Computed values

[MACE-MPA-0 (machine-learned potential)] Cu2HgGeSe2Te2 (C2): G_Hill = 17.09 GPa, Young's modulus (Voigt–Reuss–Hill average) = 45.50 GPa, Poisson's ratio (Hill) = 0.332, vL (polycrystal) = 3.290 km/s, polycrystalline transverse sound velocity = 1.652 km/s, Debye temperature (elastic) = 183.9 K
[MACE-MPA-0 (machine-learned potential)] Ru2CuNiAl4 (P4mm): G_Hill = 90.64 GPa, Young's modulus (Voigt–Reuss–Hill average) = 229.9 GPa, single-crystal elastic constant C11 = 274.6 GPa, single-crystal elastic constant C12 = 109.3 GPa, single-crystal elastic constant C13 = 114.1 GPa, single-crystal elastic constant C33 = 264.1 GPa
[PET-MAD-S 1.6 (machine-learned potential)] Cu4In3Bi (C2/m): G_Hill = 18.50 GPa, Young's modulus (Voigt–Reuss–Hill average) = 51.38 GPa, highest Gamma-point phonon wavenumber of the calculated cell = 225.5 1/cm, energy per atom referenced to the Pmm2 atomic arrangement = 6.761 meV per atom, Poisson's ratio (Hill) = 0.389, vL (polycrystal) = 3.413 km/s
[PET-OMat-S (machine-learned potential)] MnAu9Cu2 (P4/mmm): G_Hill = 21.69 GPa, Young's modulus (Voigt–Reuss–Hill average) = 61.69 GPa, single-crystal elastic constant C11 = 150.0 GPa, single-crystal elastic constant C12 = 121.2 GPa, single-crystal elastic constant C13 = 124.8 GPa, single-crystal elastic constant C33 = 151.6 GPa
[MACE-MPA-0 (machine-learned potential)] Al2S3 (I41md), on the lattice of Al2Se3: G_Hill = 16.72 GPa, Young's modulus (Voigt–Reuss–Hill average) = 38.23 GPa, single-crystal elastic constant C11 = 55.90 GPa, single-crystal elastic constant C12 = -0.72 GPa, single-crystal elastic constant C13 = 2.95 GPa, single-crystal elastic constant C33 = 39.81 GPa
[PET-OMat-S (machine-learned potential)] LaTi2FeO6 (R3): G_Hill = 63.53 GPa, Young's modulus (Voigt–Reuss–Hill average) = 168.6 GPa, single-crystal elastic constant C11 = 270.5 GPa, single-crystal elastic constant C12 = 129.8 GPa, single-crystal elastic constant C13 = 113.9 GPa, single-crystal elastic constant C33 = 218.8 GPa
[rVV10] C6H2B2F2Se4 (P-1): G_Hill = 5.52 GPa, Young's modulus (Voigt–Reuss–Hill average) = 14.51 GPa, Poisson's ratio (Hill) = 0.315
[PET-OMat-S (machine-learned potential)] CdSnTe2 (P4/mmm), on the lattice of PbSnTe2: G_Hill = 16.22 GPa, Young's modulus (Voigt–Reuss–Hill average) = 39.86 GPa, single-crystal elastic constant C11 = 44.91 GPa, single-crystal elastic constant C12 = 14.99 GPa, single-crystal elastic constant C13 = 13.11 GPa, single-crystal elastic constant C33 = 48.24 GPa
[SevenNet-0 (machine-learned potential)] Li4Ta3NbO12 (Im-3m): G_Hill = 89.18 GPa, Young's modulus (Voigt–Reuss–Hill average) = 232.2 GPa, single-crystal elastic constant C11 = 418.0 GPa, single-crystal elastic constant C12 = 83.68 GPa, single-crystal elastic constant C44 = 56.93 GPa, Poisson's ratio (Hill) = 0.302
[PET-OMat-S (machine-learned potential)] Nb4Pb4BiSb3 (I4mm): G_Hill = 47.04 GPa, Young's modulus (Voigt–Reuss–Hill average) = 119.9 GPa, single-crystal elastic constant C11 = 189.3 GPa, single-crystal elastic constant C12 = 27.02 GPa, single-crystal elastic constant C13 = 43.09 GPa, single-crystal elastic constant C33 = 193.1 GPa
[MACE-MPA-0 (machine-learned potential)] VAl4 (Im-3m): G_Hill = 29.57 GPa, Young's modulus (Voigt–Reuss–Hill average) = 77.45 GPa, single-crystal elastic constant C11 = 82.87 GPa, single-crystal elastic constant C12 = 60.23 GPa, single-crystal elastic constant C44 = 54.98 GPa, Poisson's ratio (Hill) = 0.309
[PET-OMAD-S+D3(BJ) (machine-learned potential)] La2GeBr2 (R-3m): G_Hill = 9.87 GPa, Young's modulus (Voigt–Reuss–Hill average) = 27.12 GPa, single-crystal elastic constant C11 = 52.74 GPa, single-crystal elastic constant C12 = 22.80 GPa, single-crystal elastic constant C13 = 29.15 GPa, single-crystal elastic constant C33 = 54.77 GPa
[PET-MAD-S 1.6 (machine-learned potential)] Ga4BAs4Sb (R3m): G_Hill = 43.18 GPa, Young's modulus (Voigt–Reuss–Hill average) = 107.0 GPa, single-crystal elastic constant C11 = 124.4 GPa, single-crystal elastic constant C12 = 39.65 GPa, single-crystal elastic constant C13 = 33.27 GPa, single-crystal elastic constant C33 = 156.4 GPa
[EAM (force field)] Pt2Cu4Al (R3m): G_Hill = 37.24 GPa, Young's modulus (Voigt–Reuss–Hill average) = 102.8 GPa, single-crystal elastic constant C11 = 202.0 GPa, single-crystal elastic constant C12 = 116.6 GPa, single-crystal elastic constant C13 = 105.8 GPa, single-crystal elastic constant C33 = 221.9 GPa
[SevenNet-l3i5 (machine-learned potential)] CdMg7S6Se2 (P3m1): G_Hill = 17.50 GPa, Young's modulus (Voigt–Reuss–Hill average) = 47.20 GPa, single-crystal elastic constant C11 = 77.34 GPa, single-crystal elastic constant C12 = 43.39 GPa, single-crystal elastic constant C13 = 34.82 GPa, single-crystal elastic constant C33 = 86.73 GPa
[PET-OMAD-S+D3(BJ) (machine-learned potential)] B5PAs2Sb2 (I-4m2): G_Hill = 92.82 GPa, Young's modulus (Voigt–Reuss–Hill average) = 225.4 GPa, single-crystal elastic constant C11 = 269.0 GPa, single-crystal elastic constant C12 = 38.62 GPa, single-crystal elastic constant C13 = 82.55 GPa, single-crystal elastic constant C33 = 237.0 GPa
[PET-OMAD-S (machine-learned potential)] Pt2CuZn (Fm-3m): G_Hill = 36.99 GPa, Young's modulus (Voigt–Reuss–Hill average) = 104.3 GPa, energy per atom referenced to the I4/mmm structure = 15.58 meV per atom, Poisson's ratio (Hill) = 0.409, vL (polycrystal) = 3.889 km/s, polycrystalline transverse sound velocity = 1.522 km/s
[SevenNet-l3i5 (machine-learned potential)] Y4CoRhPd (P2/m): G_Hill = 17.25 GPa, Young's modulus (Voigt–Reuss–Hill average) = 47.78 GPa, Poisson's ratio (Hill) = 0.385, vL (polycrystal) = 3.808 km/s, polycrystalline transverse sound velocity = 1.647 km/s, Debye temperature (elastic) = 194.0 K
[PBEsol] Sc2S2Te (Immm): G_Hill = 32.16 GPa, Young's modulus (Voigt–Reuss–Hill average) = 80.28 GPa, Poisson's ratio (Hill) = 0.248, vL (polycrystal) = 4.982 km/s, polycrystalline transverse sound velocity = 2.883 km/s
[EAM (force field)] FePt3Ni2 (P1), P1 order: G_Hill = 50.06 GPa, Young's modulus (Voigt–Reuss–Hill average) = 139.0 GPa, highest Gamma-point phonon wavenumber of the calculated cell = 254.5 1/cm, energy per atom referenced to the C2/m atomic arrangement = -1.508 meV per atom, Poisson's ratio (Hill) = 0.388, vL (polycrystal) = 4.069 km/s
[GFN1-xTB (tight binding)] Pt6Se (R-3m): G_Hill = 20.66 GPa, Young's modulus (Voigt–Reuss–Hill average) = 59.64 GPa, single-crystal elastic constant C11 = 211.6 GPa, single-crystal elastic constant C12 = 172.1 GPa, single-crystal elastic constant C13 = 141.7 GPa, single-crystal elastic constant C33 = 242.4 GPa
[MACE-MPA-0 (machine-learned potential)] WFeCo6 (P4/mmm) (remark: not the ground state): G_Hill = 100.2 GPa, Young's modulus (Voigt–Reuss–Hill average) = 256.2 GPa, highest Gamma-point phonon wavenumber of the calculated cell = 243.1 1/cm, Poisson's ratio (Hill) = 0.279, vL (polycrystal) = 5.516 km/s, polycrystalline transverse sound velocity = 3.055 km/s
[MACE-MPA-0 (machine-learned potential)] VSn2TaO8 (Immm): G_Hill = 76.39 GPa, Young's modulus (Voigt–Reuss–Hill average) = 200.6 GPa, Poisson's ratio (Hill) = 0.313, vL (polycrystal) = 6.410 km/s, polycrystalline transverse sound velocity = 3.346 km/s, Debye temperature (elastic) = 485.3 K
[PET-OMAD-S (machine-learned potential)] Mg2Zn5S7 (R3m): G_Hill = 26.65 GPa, Young's modulus (Voigt–Reuss–Hill average) = 70.79 GPa, single-crystal elastic constant C11 = 108.7 GPa, single-crystal elastic constant C12 = 53.12 GPa, single-crystal elastic constant C13 = 41.22 GPa, single-crystal elastic constant C33 = 129.7 GPa
[PET-OMAD-S (machine-learned potential)] Ba2Au3Se2Te2 (I4/mmm): G_Hill = 11.15 GPa, Young's modulus (Voigt–Reuss–Hill average) = 30.06 GPa, single-crystal elastic constant C11 = 108.1 GPa, single-crystal elastic constant C12 = 32.89 GPa, single-crystal elastic constant C13 = 3.16 GPa, single-crystal elastic constant C33 = 43.08 GPa
[SevenNet-0 (machine-learned potential)] CrBiO3 (Pm-3m) (remark: not the ground state): G_Hill = 50.57 GPa, Young's modulus (Voigt–Reuss–Hill average) = 139.3 GPa, single-crystal elastic constant C11 = 243.8 GPa, single-crystal elastic constant C12 = 162.9 GPa, single-crystal elastic constant C44 = 58.69 GPa, Poisson's ratio (Hill) = 0.378
[PET-MAD-S 1.6+D3(BJ) (machine-learned potential)] Mg2Cd2Se3Te (C2): G_Hill = 15.64 GPa, Young's modulus (Voigt–Reuss–Hill average) = 42.19 GPa, Poisson's ratio (Hill) = 0.348, vL (polycrystal) = 3.810 km/s, polycrystalline transverse sound velocity = 1.838 km/s, Debye temperature (elastic) = 201.1 K
[MACE-MPA-0 (machine-learned potential)] NbTiPt6 (P4/mmm): G_Hill = 97.26 GPa, Young's modulus (Voigt–Reuss–Hill average) = 258.0 GPa, single-crystal elastic constant C11 = 357.6 GPa, single-crystal elastic constant C12 = 193.0 GPa, single-crystal elastic constant C13 = 193.1 GPa, single-crystal elastic constant C33 = 353.9 GPa
[PET-OMAD-S (machine-learned potential)] WN (tungsten mononitride) (Pnma): G_Hill = 180.7 GPa, Young's modulus (Voigt–Reuss–Hill average) = 461.6 GPa, Poisson's ratio (Hill) = 0.277, vL (polycrystal) = 5.989 km/s, polycrystalline transverse sound velocity = 3.326 km/s, Debye temperature (elastic) = 511.0 K; vs observed: WN (phase not stated): Young's modulus 390 GPa (single crystal)
[MACE-MPA-0 (machine-learned potential)] BaAu5Zn (I-4m2): G_Hill = 14.43 GPa, Young's modulus (Voigt–Reuss–Hill average) = 40.89 GPa, single-crystal elastic constant C11 = 95.46 GPa, single-crystal elastic constant C12 = 90.93 GPa, single-crystal elastic constant C13 = 56.30 GPa, single-crystal elastic constant C33 = 142.2 GPa
[SevenNet-l3i5 (machine-learned potential)] BaCeFe2O6 (P4/mmm): G_Hill = 69.48 GPa, Young's modulus (Voigt–Reuss–Hill average) = 177.7 GPa, single-crystal elastic constant C11 = 213.0 GPa, single-crystal elastic constant C12 = 112.1 GPa, single-crystal elastic constant C13 = 83.94 GPa, single-crystal elastic constant C33 = 220.8 GPa
[MACE-MPA-0 (machine-learned potential)] Ti2W3Ni (C2) (remark: doubtful: the cell is unstable against strain in DFT): G_Hill = 41.28 GPa, Young's modulus (Voigt–Reuss–Hill average) = 116.7 GPa, Poisson's ratio (Hill) = 0.414, vL (polycrystal) = 4.721 km/s, polycrystalline transverse sound velocity = 1.809 km/s, Debye temperature (elastic) = 245.1 K